We ran transition-state theory on optB88-vdW//r²SCAN+rVV10 (no better than guessing on published processes) on the initial uptake of tetrakis(dimethylamido)hafnium after the inhibitor butanal (100 Pa; a layer with a one-molecule gap in each cell wherever it stays) on bare W(110) vs. AlN(0001), surface Al atoms ¾ NH₂-capped and ¼ NH₃-capped (precursor pressure of 10 Pa) (remark: r2SCAN+rVV10 missed its lab check on sticking probabilities; first steps on ideal surfaces, not a film's selectivity; the limits are for a further step that takes 1 s or no time; this approach missed its lab check on selectivity; uptake on AlN is rough; uptake on W(110) may be too high) and found that its lower bound on the orders of magnitude by which uptake is faster on W(110) than on AlN at 150 °C is 2.1, its lower bound on the orders of magnitude by which uptake is faster on W(110) than on AlN at 250 °C is 1.2, its lower bound on the orders of magnitude by which uptake is faster on W(110) than on AlN at 350 °C is 0.7, its upper estimate of log10 of the uptake rate on W(110) relative to AlN at 150 °C is 4.4, its upper estimate of log10 of the uptake rate on W(110) relative to AlN at 250 °C is 3.1 and its upper estimate of log10 of the uptake rate on W(110) relative to AlN at 350 °C is 2.1.